DFT results

Calculations on MnFe₂IrB₂ (No. 109) with r2SCAN (remark: the magnetic order is undecided) yield a magnetic moment of 1.42 μB/atom.
Calculations on AlNb₂O₆ (No. 136) with PBEsol yield a magnetic moment of 0.00 μB/atom.